{"compound": "product-side complex on the gas-phase silylation pathway from WOF4 + Si2H6 to WO(SiH3)F3 + SiH3F", "system": "singlet", "method": "PBE0-D3(BJ)//ωB97X-D3(BJ)", "remark": "not checked against measurements", "relative enthalpy at 298 K (vs. separated reactants) [kJ mol⁻¹]": -12.5}
{"compound": "the reactant complex of the gas-phase ligand exchange Ir(C2H4)2Cp + Al(CH3)3 → Ir(C2H4)2(CH3) + Al(CH3)2Cp", "system": "singlet", "method": "PBE0-D3(BJ)//ωB97X-D3(BJ)", "remark": "not checked against measurements", "relative enthalpy at 298 K (vs. separated reactants) [kJ mol⁻¹]": -50.0}
{"compound": "intermediate in the insertion MoO2Br2(g) + SiH2(g) → MoO2(SiH2Br)Br(g)", "system": "singlet, with both the old and the new bonds", "method": "ωB97M-V//ωB97X-D3(BJ)", "remark": "not checked against measurements", "relative enthalpy at 298 K (vs. separated reactants) [kJ mol⁻¹]": -185.2}
{"compound": "prereaction complex for the ligand exchange IrF6(g) + SiH2Cl2(g) → IrClF5(g) + SiH2ClF(g)", "system": "quartet", "method": "r2SCAN-D4//ωB97X-D3(BJ)", "remark": "not checked against measurements; strong spin-orbit coupling is left out", "relative enthalpy at 298 K (vs. separated reactants) [kJ mol⁻¹]": 85.7}
{"compound": "the reactant complex of the gas-phase reaction Si(CH3)3(OCH3) + Si(OH)(OSiH3)3 → Si(CH3)3(OSi(OSiH3)3) + CH3OH", "system": "singlet; second reactant: a molecular model of a lone silanol; surface modeled: silica", "method": "ωB97M-V//ωB97X-D3(BJ)", "remark": "not checked against measurements", "relative enthalpy at 298 K (vs. separated reactants) [kJ mol⁻¹]": -42.9}
{"compound": "reactant complex of the gas-phase abstraction Ir(EtCp)(cod) + OH → Ir(cyclo[C(CHCH3)CHCHCHCH])(cod) + H2O", "system": "doublet; cod: 1,5-cyclooctadiene", "method": "r2SCAN-D4//ωB97X-D3(BJ)", "remark": "not checked against measurements", "relative enthalpy at 298 K (vs. separated reactants) [kJ mol⁻¹]": -140.1}
{"compound": "the reactant complex of the gas-phase ligand exchange MoCl4 + SiH3N(CH3)2 → Mo(N(CH3)2)Cl3 + SiH3Cl", "system": "triplet", "method": "PBE0-D3(BJ)//ωB97X-D3(BJ)", "remark": "not checked against measurements", "relative enthalpy at 298 K (vs. separated reactants) [kJ mol⁻¹]": -82.5}
{"compound": "post-reaction complex of the abstraction NbBr5 + SiH3 → NbBr4 + SiH3Br in the gas phase", "system": "doublet", "method": "r2SCAN-D4//ωB97X-D3(BJ)", "remark": "not checked against measurements", "relative enthalpy at 298 K (vs. separated reactants) [kJ mol⁻¹]": -154.0}
{"compound": "reactant complex of the gas-phase abstraction Ir(MeCp)(chd) + Cl → Ir(cyclo[C(CH2)CHCHCHCH])(chd) + HCl", "system": "doublet; chd: 1,3-cyclohexadiene", "method": "PBE0-D3(BJ)//ωB97X-D3(BJ)", "remark": "not checked against measurements", "relative enthalpy at 298 K (vs. separated reactants) [kJ mol⁻¹]": -128.1}
{"compound": "reactant complex of the gas-phase reaction HN(CH3)2 + Si(OH)3(Si(OH)3) → SiH(OH)3 + Si(OH)3(N(CH3)2)", "system": "singlet; second reactant: a molecular model of an oxygen vacancy, which is an Si-Si bond; surface modeled: silica", "method": "PW6B95-D3(BJ)//ωB97X-D3(BJ)", "remark": "not checked against measurements", "relative enthalpy at 298 K (vs. separated reactants) [kJ mol⁻¹]": -44.4}
{"compound": "the reactant complex of the gas-phase abstraction Zn(CH3)2 + H → Zn(CH2)(CH3) + H2", "system": "doublet", "method": "ωB97M-V//ωB97X-D3(BJ)", "remark": "not checked against measurements", "relative enthalpy at 298 K (vs. separated reactants) [kJ mol⁻¹]": -31.8}
{"compound": "the product complex of the gas-phase ligand exchange MoOF4 + BH3 → MoH(O)F3 + BH2F", "system": "singlet", "method": "PW6B95-D3(BJ)//ωB97X-D3(BJ)", "remark": "not checked against measurements", "relative enthalpy at 298 K (vs. separated reactants) [kJ mol⁻¹]": -60.0}
{"compound": "reactant complex of the gas-phase protolysis CuCl + (CH3)3CNH2 → Cu((CH3)3CNH) + HCl", "system": "singlet", "method": "ωB97M-V//ωB97X-D3(BJ)", "remark": "not checked against measurements", "relative enthalpy at 298 K (vs. separated reactants) [kJ mol⁻¹]": -176.4}
{"compound": "intermediate in the gas-phase ligand-exchange reaction MoO2Cl2 + AlH3 → MoH(O)2Cl + AlH2Cl", "system": "singlet, with both the old and the new bonds", "method": "ωB97M-V//ωB97X-D3(BJ)", "remark": "not checked against measurements", "relative enthalpy at 298 K (vs. separated reactants) [kJ mol⁻¹]": -91.3}
{"compound": "the reactant complex of the gas-phase protolysis MoOCl4 + HN(CH3)2 → MoO(N(CH3)2)Cl3 + HCl", "system": "singlet", "method": "PW6B95-D3(BJ)//ωB97X-D3(BJ)", "remark": "not checked against measurements", "relative enthalpy at 298 K (vs. separated reactants) [kJ mol⁻¹]": -94.2}
{"compound": "intermediate in the gas-phase ligand-exchange reaction NbF5 + Al(CH3)3 → Nb(CH3)F4 + Al(CH3)2F", "system": "singlet, with both the old and the new bonds", "method": "PW6B95-D3(BJ)//ωB97X-D3(BJ)", "remark": "not checked against measurements", "relative enthalpy at 298 K (vs. separated reactants) [kJ mol⁻¹]": -105.0}